Calculated properties

tetragonal Fe2 Si2 Y1 (I4/mmm, #139), u: 6.5, double counting: fixed, bands: pbesol, kelvin: 600 by PBEsol+DMFT at 600 K with U = 6.5 eV and a fixed double counting → magnetic-ion PDOS normalized to the total DOS at the poorer DMFT gap edge (0 when the gap is absent or determined by a wide band) 0.00 %
orthorhombic Hf1 N2 W1 (Pnma, #62), u: 3.8, j: 0.53, double counting: following, bands: pbesol, kelvin: 600 by PBEsol+DMFT at 600 K with U = 3.8 eV and J = 0.53 eV → magnetic-ion PDOS normalized to the total DOS at the poorer DMFT gap edge (0 when the gap is absent or determined by a wide band) 0.00 %
rhombohedral Co4 Ga1 Ge3 (R3, #146) by PBEsol+DMFT at 600 K with a fixed double counting → magnetic-ion PDOS normalized to the total DOS at the poorer DMFT gap edge (0 when the gap is absent or determined by a wide band) 0.00 %
spinel CdCr<sub>2</sub>S<sub>4</sub> by PBEsol+DMFT at 600 K with a fixed double counting → magnetic-ion PDOS normalized to the total DOS at the poorer DMFT gap edge (0 when the gap is absent or determined by a wide band) 53 %